Computed values

4H-SiC [P6₃mc], Fe_Si center, 4H polytype, hexagonal Si site, neutral charge state, defect concentration 1 × 10²⁰ cm⁻³, orientationally averaged; PBEsol (partly with r2SCAN force constants) + T-matrix and Boltzmann transport (remark: the same calculation in r2SCAN missed its lab check; from a small supercell, whose images affect the defect strongly); relative reduction in κph (300 K) 44 %; increase in inverse thermal conductivity at 300 K 1.9 m K/kW
C [Fd-3m], Fᵢ center, charge-neutral paramagnetic centers with 1 unpaired electron, N_def = 1×10^20 cm^-3; HSE06 (partly with r2SCAN force constants) + T-matrix and Boltzmann transport (remark: the same calculation in r2SCAN missed its lab check; leaves out scattering by the defect's spin or reorientation; from a small supercell, whose images affect the defect strongly; rough, as an atom is too loosely held to be harmonic); relative reduction in κph (300 K) 66 %; increase in inverse thermal conductivity at 300 K 0.73 m K/kW